Computed values

1. Ba3Mg2Cu2As4 (P-3m1): GGA-PBEsol cell volume per atom 25 Å³ per atom
2. YNiAgZn (R3m): GGA-PBEsol (remark: without LO-TO splitting) highest-frequency Γ mode without LO–TO splitting 214 cm⁻¹